We ran DFT-r2SCAN on a substitutional Mg impurity at the Ga site (Mg_{Ga}) in 3C-gallium monophosphide (lowest-energy configuration for each charge state) (remark: not checked against measurements) and found that its relaxation volume (charge -1, Fermi level at the valence band top) is 7.0 Å³, its relaxation volume (charge -1, Fermi level at the conduction band bottom) is 10.0 Å³, its slope of the formation energy with tensile biaxial strain in the (001) plane (charge -1, Fermi level at the valence band top) is -44 meV/% and its slope of the formation energy with tensile strain under uniaxial stress along [110] (charge -1, Fermi level at the valence band top) is -22 meV/%.
When Zr on Si's site next to a vacancy of Si in alpha-quartz SiO2 (P3221) (in its lowest form at each charge) is calculated with DFT-HSE06 (remark: depends on the cell's size; energies and stresses disagree on it; not checked against measurements), the relaxation volume (charge -1, Fermi level at the valence band top) is 4.0 Å³ and the relaxation volume (charge -1, Fermi level at the conduction band bottom) is -12.8 Å³.